Simulation summary

Compound  System  Functional  Remark  Result
outward diffusion of O at the Pd(111) surface  the most weakly bound atom of an adsorbed layer of 10.1 O atoms/nm² (6 per cell), with the others left on the surface, from its most stable site up to 2.15 Å deep to that on the surface  BEEF-vdW + harmonic transition-state theory on rescaled rev-vdW-DF2 geometries and vibrations  not checked against measurements; a host atom moved far off its site; metastable, as a structure with a displaced host atom lies lower; the highest saddle may be that of a move along the surface; rough, as the saddle is mainly a motion of other atoms; the saddle leads to a state with another adatom moved  base-10 logarithm of the rate constant in s⁻¹ at 200 °C 4.9; base-10 logarithm of the rate constant in s⁻¹ at 300 °C 6.4; base-10 logarithm of the rate constant in s⁻¹ at 400 °C 7.4
C out-diffusion at the Al-terminated (110) face of γ-TiAl  indices of the four-atom cell, 1.5 C atoms/nm², from its most stable site up to 2.15 Å deep to that on the surface  rev-vdW-DF2 + harmonic transition-state theory  not checked against measurements  base-10 logarithm of the rate constant in s⁻¹ at 200 °C -10.2; base-10 logarithm of the rate constant in s⁻¹ at 300 °C -6.1; base-10 logarithm of the rate constant in s⁻¹ at 400 °C -3.2
outward diffusion of B at the TiN(100) surface  1.4 B atoms/nm², from its most stable site up to 2.15 Å deep to that on the surface  rev-vdW-DF2 + harmonic transition-state theory  not checked against measurements; magnetic, but relaxed without spin; the highest saddle may be that of a move along the surface; the saddle leads to a state with a displaced host atom  base-10 logarithm of the rate constant in s⁻¹ at 200 °C 7.9; base-10 logarithm of the rate constant in s⁻¹ at 300 °C 8.9; base-10 logarithm of the rate constant in s⁻¹ at 400 °C 9.5
C migration at W(100) (toward the bulk)  C areal density 1.2 nm⁻², initial state: most stable surface site, final state: most stable subsurface site no deeper than 2.15 Å  rev-vdW-DF2 + harmonic transition-state theory  this method missed its lab check  base-10 logarithm of the rate constant in s⁻¹ at 200 °C -15.2; base-10 logarithm of the rate constant in s⁻¹ at 300 °C -10.2; base-10 logarithm of the rate constant in s⁻¹ at 400 °C -6.7
S diffusing outward at the Si-terminated (111) surface of TiSi2 in the C54 structure  axes chosen so that a < b < c, 1.5 sulfur atoms per square nanometre, from its most stable site down to 2.15 Å below to its most stable site on the surface  RPBE + harmonic transition-state theory on rescaled rev-vdW-DF2 geometries and vibrations  not checked against measurements; the clean surface is partly reconstructed; a host atom moved far off its site; metastable, as a structure with a displaced host atom lies lower; the saddle leads to a state with a displaced host atom  base-10 logarithm of the rate constant in s⁻¹ at 200 °C 9.9; base-10 logarithm of the rate constant in s⁻¹ at 300 °C 10.4; base-10 logarithm of the rate constant in s⁻¹ at 400 °C 10.7
non-crystalline GeSe  reaction Ge-Ge + H2 → Ge-H + H-Ge of one molecule with one Ge-Ge bond, at a 2.55 Å bond chosen as representative, where the Ge under attack is bound to 2 Se and 2 Ge and the departing Ge to 3 Se and 1 Ge, the latter's back bonds at 105°, 115° and 132° to the bond  transition-state theory on r2SCAN+rVV10  not checked against measurements; a learned potential made the glass; other bonds change too; may be several orders of magnitude too high; a higher saddle may lie on the way; no tunnelling or back reaction  log10(k/s⁻¹) at 25 °C, with the molecule already next to the bond -5.3
amorphous Hf2Si2O5N2  reaction Hf-N + H2 → Hf-H + H-N of one molecule with one Hf-N bond, at one 2.05 Å bond picked for a low transition state, with the attacked Hf bonded to 4 O and 1 N, and the leaving N to 1 Si and 2 Hf at angles of 99° and 122° to the bond  transition-state theory on r2SCAN+rVV10  not checked against measurements; a learned potential made the glass; the search is unsure in glasses with a metal; the attacked bond doesn't fully break; no tunnelling or back reaction  log10(k/s⁻¹) at 400 °C, with the molecule already next to the bond 11.6; lg r at 400 °C (reaction frequency r per bond in s⁻¹, gas uptake equilibrated at 1 bar) 0.7; log10(k/s⁻¹) at 900 °C, with the molecule already next to the bond 12.1; lg r at 900 °C (reaction frequency r per bond in s⁻¹, gas uptake equilibrated at 1 bar) 3.1
oxygen outdiffusion at the titanium (0001) surface  oxygen at 1.9 atoms per nm², moving from its lowest energy minimum at depths of 2.15 to 4.3 Å to its lowest at depths up to 2.15 Å  BEEF-vdW + harmonic transition-state theory on rescaled rev-vdW-DF2 geometries and vibrations  the same calculation in rev-vdW-DF2 missed its lab check; magnetic, but relaxed without spin; a lower route may have been missed  base-10 logarithm of the rate constant in s⁻¹ at 200 °C -9.0; base-10 logarithm of the rate constant in s⁻¹ at 300 °C -5.2; base-10 logarithm of the rate constant in s⁻¹ at 400 °C -2.5
outward migration of nitrogen at the Ir(211) stepped surface  weakest-bound of 4 N adatoms per supercell (5.5 atoms/nm²), from its preferred site 2.15 to 4.3 Å below the surface to its preferred subsurface site in the top 2.15 Å, others still adsorbed  r2SCAN+rVV10 + harmonic transition-state theory on rescaled rev-vdW-DF2 geometries and vibrations  not checked against measurements  base-10 logarithm of the rate constant in s⁻¹ at 200 °C -5.5; base-10 logarithm of the rate constant in s⁻¹ at 300 °C -2.3; base-10 logarithm of the rate constant in s⁻¹ at 400 °C 0.0
C in-diffusion at Ni/Si-terminated NiSi(010)  axis setting b < a < c, 1.7 C atoms nm⁻², from the most stable adsorption site to that in the 0–2.15 Å depth window  rev-vdW-DF2 + harmonic transition-state theory  not checked against measurements; the saddle leads to a state with a displaced host atom  base-10 logarithm of the rate constant in s⁻¹ at 200 °C -0.9; base-10 logarithm of the rate constant in s⁻¹ at 300 °C 1.5; base-10 logarithm of the rate constant in s⁻¹ at 400 °C 3.3
non-crystalline Si4O5N2  reaction Si-O + HCl → Si-Cl + H-O of one molecule with one Si-O bond, for one representative 1.61 Å Si–O bond, attacked Si coordinated by 2 O and 2 N, leaving O by 2 Si, Si–O–Si angle 167°  transition-state theory on r2SCAN+rVV10  not checked against measurements; a learned potential made the glass; may be several orders of magnitude too high; the highest of 2 saddles; a higher saddle may lie on the way; no tunnelling or back reaction  log10(k/s⁻¹) at 25 °C, with the molecule already next to the bond -4.3; lg r at 25 °C (reaction frequency r per bond in s⁻¹, gas uptake equilibrated at 1 bar) -20.8
inward diffusion of O at the stepped Ru(10-15) surface  the most weakly bound atom of an adsorbed layer of 14.8 O atoms/nm² (15 per cell), with the others left on the surface, from its most stable site on the surface to that up to 2.15 Å deep  RPBE + harmonic transition-state theory on rescaled rev-vdW-DF2 geometries and vibrations  not checked against measurements; the highest saddle may be that of a move along the surface  base-10 logarithm of the rate constant in s⁻¹ at 200 °C -10.3; base-10 logarithm of the rate constant in s⁻¹ at 300 °C -6.2; base-10 logarithm of the rate constant in s⁻¹ at 400 °C -3.4